{"compound": "TiW₃", "space_group": "Fm3̄m", "method": "r2SCAN meta-GGA", "formation enthalpy [eV atom⁻¹]": -0.04}
{"compound": "rhombohedral aluminum carbide", "method": "r²SCANh", "formation enthalpy [eV atom⁻¹]": -0.24, "expt.": "formation enthalpy = -208.8 kJ/mol (298 K)"}
{"compound": "Pt₂CuSn", "space_group": "I4/mmm", "method": "r2SCAN meta-GGA", "formation enthalpy [eV atom⁻¹]": -0.36}
{"compound": "Ga2Te5", "space_group": "I4/m", "method": "r²SCAN+rVV10", "formation enthalpy [eV atom⁻¹]": -0.29}